Simulation summary

formula, symmetry, theory, remark, result
AlPS2Se2, P1, PBEsol+D3, doubtful: it includes the strain energy of another functional's geometry, formation energy -0.50 eV per atom
Mg2YSbO6, R3, SevenNet-0 (machine-learned potential), without LO-TO splitting, ω_max(Γ) 665 cm-1